Task: estimate the CCSD(T)//PBE0-D3(BJ) result for the gas-phase reaction Ge(SiH3)Cl3 → Ge(SiH3)Cl2 + Cl.
Answer: bond dissociation enthalpy at 298 K 376.7 kJ/mol

Q: What does r²SCAN-D4//PBE0-D3(BJ) give for the gas-phase reaction Zn(EtCp)2 → Zn(EtCp) + EtCp (remark: not checked against measurements)?
A: The bond dissociation enthalpy at 298 K is 229.4 kJ/mol.

Q: What does r²SCAN-D4//PBE0-D3(BJ) give for the gas-phase reaction GeH3 → GeH2 + H?
A: The bond dissociation enthalpy at 298 K is 260.9 kJ/mol.

Q: What does PBE0-D3(BJ) give for the gas-phase reaction Al(NH2)3 → Al(NH2)2 + NH2 (remark: not checked against measurements; a structure keeps a stray imaginary mode)?
A: The bond dissociation enthalpy at 298 K is 428.0 kJ/mol and the reaction entropy at 298 K and 1 bar is 163 J/(mol K).

Task: estimate the r²SCAN-D4//PBE0-D3(BJ) result for the gas-phase reaction MgCpMe → MgCp + Me (remark: not checked against measurements).
Answer: bond dissociation enthalpy at 298 K 246.2 kJ/mol

Task: estimate the ωB97M-V//PBE0-D3(BJ) result for the gas-phase reaction YMe3 → YMe2 + Me (remark: not checked against measurements).
Answer: bond dissociation enthalpy at 298 K 280.5 kJ/mol, Gibbs energy of reaction at 298 K and 1 bar 239 kJ/mol, Gibbs energy of reaction at 500 K and 1 bar 209 kJ/mol and Gibbs energy of reaction at 700 K and 1 bar 180 kJ/mol

Q: What does ωB97M-V//PBE0-D3(BJ) give for the gas-phase reaction SeH(OEt) → SeH + OEt (remark: not checked against measurements)?
A: The bond dissociation enthalpy at 298 K is 206.1 kJ/mol, the Gibbs energy of reaction at 298 K and 1 bar is 160 kJ/mol, the Gibbs energy of reaction at 500 K and 1 bar is 128 kJ/mol and the Gibbs energy of reaction at 700 K and 1 bar is 96 kJ/mol.

Task: estimate the ωB97M-V//PBE0-D3(BJ) result for the gas-phase reaction Pb(OtBu)4 → Pb(OtBu)3 + OtBu (remark: not checked against measurements).
Answer: bond dissociation enthalpy at 298 K 211.7 kJ/mol, Gibbs energy of reaction at 298 K and 1 bar 149 kJ/mol, Gibbs energy of reaction at 500 K and 1 bar 104 kJ/mol and Gibbs energy of reaction at 700 K and 1 bar 58 kJ/mol

Q: What does CCSD(T)//PBE0-D3(BJ) give for the gas-phase reaction SiMe4 → SiMe3 + Me?
A: The bond dissociation enthalpy at 298 K is 384.4 kJ/mol.

Q: What does ωB97M(2)//PBE0-D3(BJ) give for the gas-phase reaction GaMe2(acac) → GaMe(acac) + Me (acac: acetylacetonato) (remark: not checked against measurements)?
A: The bond dissociation enthalpy at 298 K is 334.8 kJ/mol.

Q: What does PBE0-D3(BJ) give for the gas-phase reaction PtMe2(cod) → PtMe2 + cod (cod: 1,5-cyclooctadiene) (remark: not checked against measurements)?
A: The bond dissociation enthalpy at 298 K is 236.7 kJ/mol and the reaction entropy at 298 K and 1 bar is 209 J/(mol K).

Q: What does CCSD(T)//PBE0-D3(BJ) give for the gas-phase reaction CuCl(NMe3) → CuCl + NMe3?
A: The bond dissociation enthalpy at 298 K is 212.7 kJ/mol.